Computed values

Within r2SCAN+rVV10, orthorhombic rubidium gadolinium scandium oxide Rb5Gd2Sc3O10 in Cmcm is found to have a theoretical density of 5.52 g/cm3, an energy relative to competing phases of 20 meV atom⁻¹ and a cohesive energy (E_coh) of 5.65 eV atom⁻¹.

Sr7Y5Os4O24 in P1 was studied in DFT (r2SCAN), where its theoretical density equals 6.70 g/cm3, its energy relative to competing phases equals 38 meV atom⁻¹, its cohesive energy (E_coh) equals 6.11 eV atom⁻¹ and its D(EF) equals 0.10 per eV per atom.

CuAlI4 in P-43n was studied in r2SCAN+rVV10, where its theoretical density equals 3.62 g/cm3, its energy relative to competing phases equals 45 meV atom⁻¹ and its cohesive energy (E_coh) equals 2.81 eV atom⁻¹.

rhombohedral strontium platinum oxide SrPtO3 in R-3 was studied in DFT (r2SCAN), where its theoretical density equals 7.80 g/cm3, its energy relative to competing phases equals 113 meV atom⁻¹ and its cohesive energy (E_coh) equals 4.82 eV atom⁻¹.

La4PdCu2Si3HCl in R3m was studied in DFT (r2SCAN), where its theoretical density equals 5.91 g/cm3, its energy relative to competing phases equals 16 meV atom⁻¹, its cohesive energy (E_coh) equals 4.75 eV atom⁻¹ and its D(EF) equals 0.22 per eV per atom.

Within DFT (r2SCAN), HgSc2HfS6 in C2/m is found to have a theoretical density of 4.36 g/cm3, an energy relative to competing phases of 27 meV atom⁻¹ and a cohesive energy (E_coh) of 4.93 eV atom⁻¹.

Within r2SCAN+rVV10, triclinic Y12O11(O2)7 in P1 is found to have a theoretical density of 5.17 g/cm3, an energy relative to competing phases of 40 meV atom⁻¹ and a cohesive energy (E_coh) of 6.50 eV atom⁻¹.

cubic magnesium aluminum oxide Mg4Al6O13 in I-43m was studied in DFT (r2SCAN), where its theoretical density equals 2.71 g/cm3, its energy relative to competing phases equals 116 meV atom⁻¹ and its cohesive energy (E_coh) equals 5.95 eV atom⁻¹.

triclinic Ir24Ge2O3 in P-1 was studied in DFT (r2SCAN), where its theoretical density equals 19.13 g/cm3, its energy relative to competing phases equals 100 meV atom⁻¹, its cohesive energy (E_coh) equals 6.65 eV atom⁻¹ and its D(EF) equals 0.68 per eV per atom.

tetragonal Au2InGaAlSn in P-4m2 was studied in DFT (r2SCAN), where its theoretical density equals 9.42 g/cm3, its energy relative to competing phases equals 35 meV atom⁻¹, its cohesive energy (E_coh) equals 3.40 eV atom⁻¹ and its D(EF) equals 0.26 per eV per atom.

Within DFT (r2SCAN), cubic GaAs is found to have a theoretical density of 5.28 g/cm3, an energy relative to competing phases of -454 meV atom⁻¹ and a cohesive energy (E_coh) of 3.31 eV atom⁻¹. Measurements on GaAs (F-43m) find a density of 5.32 g/cm³ (cubic, 298 K) and a cohesive energy of 3.26 eV per atom (bulk 3D crystal).

Within DFT (r2SCAN), Pt3In5 in P4/nmm is found to have a theoretical density of 11.54 g/cm3, an energy relative to competing phases of 34 meV atom⁻¹, a cohesive energy (E_coh) of 4.21 eV atom⁻¹ and a D(EF) of 0.36 per eV per atom.

tetragonal ordered MgTe0.2Se0.8 in I4/m was studied in r2SCAN+rVV10, where its theoretical density equals 4.37 g/cm3, its energy relative to competing phases equals 30 meV atom⁻¹ and its cohesive energy (E_coh) equals 3.59 eV atom⁻¹.

orthorhombic nickel gallium silicide Ni3Ga2Si4 in Immm was studied in DFT (r2SCAN), where its theoretical density equals 5.86 g/cm3, its energy relative to competing phases equals 0 meV atom⁻¹, its cohesive energy (E_coh) equals 4.64 eV atom⁻¹ and its D(EF) equals 0.20 per eV per atom.

tetragonal Li4Mg5Zn16Se21Cl4 in I-4m2 was studied in DFT (r2SCAN), where its theoretical density equals 4.27 g/cm3, its energy relative to competing phases equals 55 meV atom⁻¹ and its cohesive energy (E_coh) equals 3.05 eV atom⁻¹.

Within r2SCAN+rVV10, cubic GeS in P2_13 is found to have a theoretical density of 3.88 g/cm3, an energy relative to competing phases of 66 meV atom⁻¹ and a cohesive energy (E_coh) of 3.80 eV atom⁻¹. In the lab, GeS (Pnma) shows a cohesive energy of 715 kJ/mol, or 3.71 eV per atom (heats of formation). In the lab, GeS (amorphous) shows a density of 3.31 g/cm³ (freshly precipitated powder).